DFT results

| compound | system | functional | remark | result |
|---|---|---|---|---|
| amorphous multicomponent oxide with In, Ga and Zn cations in a mole ratio of 1:2:1 | O atom (bonded to 1 In and 2 Ga; 3.41 Å from the defect) at interstitial H (charge -1; as H on metal; nearest metals Ga at 1.6 Å, Zn at 2.1 Å, In at 2.8 Å, Zn at 3.0 Å and Zn at 3.2 Å) | r2SCAN | not checked against measurements; a learned potential made the glass; usually not the lowest form at this charge; without the cell's charged background, about 0.2 eV higher per unit of positive charge; with the core hole its sign may differ | initial-state O 1s binding-energy shift (relative to its element's mean in the defect-free film) -0.57 eV; initial-state O 1s binding-energy shift (relative to the same atom without the defect) -0.05 eV |
| 4H-silicon carbide | F interstitial complexed with F at the C position, at the k site of C, total magnetic moment 1 μ_B for q = +1 and 0 μ_B for q = 0 | HSE06 | such values missed their lab check | relaxation energy (charge +1, from the geometry of charge 0) 0.15 eV; Huang Rhys factor (charge +1, from the geometry of charge 0) 1.9; effective phonon energy (charge +1, along the +1/0 configuration coordinate) 50 meV; relaxation energy (charge 0, from the geometry of charge +1) 0.14 eV; Huang Rhys factor (charge 0, from the geometry of charge +1) 1.9; effective phonon energy (charge 0, along the +1/0 configuration coordinate) 48 meV |